formula, system, functional, remark, result
aqueous [Ce(CH₃O₃S)(H₂O)₈]²⁺ ion, "tricapped trigonal prismatic, doublet, ligand bound by 1 sulfuryl O; ligand, in any protonation state: methanesulfonate", B3LYP-D4/C-PCM with no outer waters, -, length of the O–H bond to the most positive H atom 0.971 Å; vibrational zero-point energy 637.6 kJ mol⁻¹; CN(Ce) 9
polar orthorhombic (Pca21) HfO₂ with N on 3.12% of the anion sites and compensating vacancies on 1.56% of the O sites, "(111) film, -2% biaxial strain, Hf₃₂O₆₁N₂ supercell, uniform polarization reversal via the tetragonal phase", r2SCAN+rVV10, not checked against measurements; the tetragonal structure is distorted, polarization switching barrier 60.7 meV per formula unit; E_reversed − E_initial (dopants fixed in place) 29.6 meV per formula unit; switched charge density along c divided by two (Ps) 52.6 μC/cm2; out-of-plane spontaneous polarization 31.4 μC/cm2